First-principles data

the reaction AlCl2* → AlCl* + Cl* on Al-terminated RuAl(100)
functional: harmonic transition-state theory on RPBE//rev-vdW-DF2
log10(kf/s⁻¹) at 200 °C: 8.5
log10(kf/s⁻¹) at 300 °C: 9.2
log10(kf/s⁻¹) at 400 °C: 9.8
log10 of the backward rate constant in site⁻¹ s⁻¹ at 300 °C and unit coverages: 9.1

elementary step CH2NH* + * → CHNH* + H* on θ-CuAl2(001) with Al termination
functional: harmonic transition-state theory on r²SCAN+rVV10//rev-vdW-DF2
remark: the same calculation in rev-vdW-DF2 missed its lab check on barriers
log10(kf/s⁻¹) at 200 °C: -1.4
log10(kf/s⁻¹) at 300 °C: 1.2
log10(kf/s⁻¹) at 400 °C: 3.1
log10 of the backward rate constant in site⁻¹ s⁻¹ at 300 °C and unit coverages: 8.6
log10 of the reactive sticking coefficient at 300 °C: 0.0

CH3N(CH)CHCN(CH2)CH3* + O* -> CH3N(C)CHCN(CH2)CH3* + OH* on Co (0001)
functional: harmonic transition-state theory on rev-vdW-DF2
remark: this method missed its lab check on barriers; close to its periodic image, so may depend on the cell's size
log10 k_fwd (s⁻¹ per site, unit coverages) at 200 °C: 1.0
log10 k_fwd (s⁻¹ per site, unit coverages) at 300 °C: 3.2
log10 k_fwd (s⁻¹ per site, unit coverages) at 400 °C: 4.7
log10 of the backward rate constant in site⁻¹ s⁻¹ at 300 °C and unit coverages: 2.5

SiHI(ads) → SiI(ads) + H(ads) on Si-terminated CoSi2(111)
functional: harmonic transition-state theory on rev-vdW-DF2
remark: this method missed its lab check on barriers
log10(kf/s⁻¹) at 200 °C: 6.0
log10(kf/s⁻¹) at 300 °C: 7.3
log10(kf/s⁻¹) at 400 °C: 8.2
log10 of the backward rate constant in site⁻¹ s⁻¹ at 300 °C and unit coverages: 6.1

the reaction AlH(CH3)Cl* → Al(CH3)Cl* + H* on Al/Rh-terminated RhAl(110)
functional: harmonic transition-state theory on optB88-vdW//rev-vdW-DF2
remark: the same calculation in rev-vdW-DF2 missed its lab check on barriers
log10(kf/s⁻¹) at 200 °C: 12.8
log10(kf/s⁻¹) at 300 °C: 12.9
log10(kf/s⁻¹) at 400 °C: 13.0
log10 of the backward rate constant in site⁻¹ s⁻¹ at 300 °C and unit coverages: 12.9
log10 of the reactive sticking coefficient at 300 °C: 0.0

elementary step SiH3SiH* + * → SiH3* + SiH* on tetragonal MoSi2(112) with Si termination
functional: harmonic transition-state theory on optB88-vdW//rev-vdW-DF2
remark: the same calculation in rev-vdW-DF2 missed its lab check on barriers
log10(kf/s⁻¹) at 200 °C: 4.9
log10(kf/s⁻¹) at 300 °C: 6.2
log10(kf/s⁻¹) at 400 °C: 7.1

elementary step CH3CH2CH2* → CH3CHCH2* + H* on the Si-terminated (011) surface of MnP-type RhSi (axes b < a < c)
functional: harmonic transition-state theory on RPBE//rev-vdW-DF2
log10(kf/s⁻¹) at 200 °C: 0.7
log10(kf/s⁻¹) at 300 °C: 2.9
log10(kf/s⁻¹) at 400 °C: 4.5
log10 of the backward rate constant in site⁻¹ s⁻¹ at 300 °C and unit coverages: 8.4

SiH2Cl(ads) → SiH2(ads) + Cl(ads) on Si-terminated IrSi(011) (axes b < a < c)
functional: harmonic transition-state theory on RPBE//rev-vdW-DF2
log10(kf/s⁻¹) at 200 °C: 11.0
log10(kf/s⁻¹) at 300 °C: 11.4
log10(kf/s⁻¹) at 400 °C: 11.6
log10 of the backward rate constant in site⁻¹ s⁻¹ at 300 °C and unit coverages: 8.2